{"compound": "WSTe", "space_group": "#216", "system": "substitutional arsenic impurity at the sulfur site, substitution level 1/16", "method": "DFT (PBEsol)", "substitution energy E_sub [eV]": 1.38}
{"compound": "FeSb4", "space_group": "#5", "system": "substitutional platinum impurity at the iron site, substitution level 1/6", "method": "MACE-MPA-0+D3(BJ) (machine-learned potential)", "substitution energy E_sub [eV]": -0.92}
{"compound": "V2Ru3", "space_group": "#139", "system": "substitutional titanium impurity at the vanadium site, substitution level 1/10", "method": "HSE06 hybrid DFT", "substitution energy E_sub [eV]": -0.79}
{"compound": "wolframite indium niobate", "system": "substitutional lead impurity at the niobium site, substitution level 1/4", "method": "DFT (PBEsol)", "substitution energy E_sub [eV]": 8.67}
{"compound": "Cu2Sb-type manganese aluminum germanide", "system": "substitutional arsenic impurity at the germanium site, substitution level 1/8", "method": "DFT (PBEsol)", "substitution energy E_sub [eV]": 0.07}
{"compound": "chalcopyrite In0.5Ga0.5Sb", "system": "substitutional aluminum impurity at the indium site, substitution level 1/8", "method": "DFT-LDA", "remark": "doubtful: it includes the strain energy of another functional's geometry", "substitution energy E_sub [eV]": -0.07}
{"compound": "iridium oxide", "space_group": "#136", "system": "substitutional zinc impurity at the iridium site, substitution level 1/8", "method": "DFT (PBEsol)", "substitution energy E_sub [eV]": -0.86}
{"compound": "Ti4GeN2", "space_group": "#63", "system": "substitutional zirconium impurity at the titanium site (14-fold site), substitution level 1/24", "method": "BEEF-vdW", "remark": "doubtful: it includes the strain energy of another functional's geometry", "substitution energy E_sub [eV]": 0.33}
{"compound": "α-PbO2-type germanium dioxide", "system": "substitutional copper impurity at the germanium site, substitution level 1/8", "method": "PET-OMat-S (machine-learned potential)", "substitution energy E_sub [eV]": 4.95}
{"compound": "ZrNb2WN4", "space_group": "#156", "system": "substitutional molybdenum impurity at the niobium site (site 1 of 2), substitution level 1/8", "method": "vdW-DF3-opt1", "substitution energy E_sub [eV]": 1.79}
{"compound": "La8Bi3Te4Se", "space_group": "R-3m", "system": "Sb substituting for Bi, 1 in 6", "method": "HSE06 hybrid DFT", "substitution energy E_sub [eV]": -0.55}
{"compound": "CsCl-type cobalt monosilicide", "system": "substitutional gold impurity at the cobalt site, substitution level 1/16", "method": "r2SCAN meta-GGA", "substitution energy E_sub [eV]": 4.01}
{"compound": "In2Al2PSb3", "space_group": "#6", "system": "substitutional tin impurity at the antimony site (site 1 of 3), substitution level 1/12", "method": "r2SCAN meta-GGA", "remark": "doubtful", "substitution energy E_sub [eV]": 0.85}
{"compound": "Hf5Te4", "space_group": "I4/m", "system": "Sr substituting for Hf (13-fold site), 1 in 15", "method": "r2SCAN meta-GGA", "substitution energy E_sub [eV]": 0.67}
{"compound": "Cd2Sn2PSb3", "space_group": "#5", "system": "substitutional indium impurity at the tin site, substitution level 1/8", "method": "r2SCAN+rVV10", "substitution energy E_sub [eV]": -0.01}
{"compound": "VMn3Te8", "system": "substitutional chromium impurity at the manganese site in a sheet, substitution level 1/9", "method": "optB88-vdW", "remark": "doubtful: it includes the strain energy of another functional's geometry", "substitution energy E_sub [eV]": -0.01}
{"compound": "Pt3Al", "space_group": "Pm-3m", "system": "Ga substituting for Pt, 1 in 24", "method": "optPBE-vdW", "remark": "doubtful: it includes the strain energy of another functional's geometry", "substitution energy E_sub [eV]": -0.82}
{"compound": "Cu3SbSe4", "space_group": "#31", "system": "substitutional phosphorus impurity at the selenium site (site 1 of 3), substitution level 1/16", "method": "r2SCAN meta-GGA", "substitution energy E_sub [eV]": 0.58}
{"compound": "Ga3AlP2As2", "space_group": "#38", "system": "substitutional germanium impurity at the arsenic site, substitution level 1/8", "method": "DFT (PBEsol)", "substitution energy E_sub [eV]": 1.38}
{"compound": "Ti6CSb2", "space_group": "#189", "system": "substitutional chlorine impurity at the carbon site, substitution level 1/6", "method": "DFT (PBEsol)", "substitution energy E_sub [eV]": 0.60}
{"compound": "Cd3HgSe4", "space_group": "Pmn21", "system": "S substituting for Se (site 1 of 3), 1 in 16", "method": "r2SCAN+D3(BJ)", "remark": "doubtful: it includes the strain energy of another functional's geometry", "substitution energy E_sub [eV]": -0.17}
{"compound": "β-Ti3Au", "space_group": "Pm-3n", "system": "Na substituting for Au, 1 in 8", "method": "r2SCAN meta-GGA", "substitution energy E_sub [eV]": 4.92}
{"compound": "YAu2Ga2", "space_group": "#139", "system": "substitutional lithium impurity at the gallium site, substitution level 1/10", "method": "r2SCAN+D3(BJ)+SOC", "remark": "doubtful: it includes the strain energy of another functional's geometry", "substitution energy E_sub [eV]": -0.23}
{"compound": "Hf3VS8", "space_group": "#10", "system": "substitutional tantalum impurity at the hafnium site (site 1 of 3), substitution level 1/6", "method": "r2SCAN+D3(BJ)", "substitution energy E_sub [eV]": 1.84}